Calculated properties

| formula | space group | case | functional | result |
|---|---|---|---|---|
| Ac₂SeH₄ | R3̄m | on the lattice of Ac2SH4 | HSE06 | elastic constant C33 138.8 GPa; elastic constant C44 31.46 GPa; isotropic Poisson ratio (VRH) 0.265; v_L (polycrystal) 4.160 km s⁻¹; transverse sound velocity v_t of the polycrystalline aggregate 2.354 km s⁻¹; Θ_D (elastic) 306.6 K |
| Fe2CoNiGe8 | Immm | -1.6% biaxial strain in the (010) plane | HSE06 | total magnetic moment per atom 0.14 μB per atom |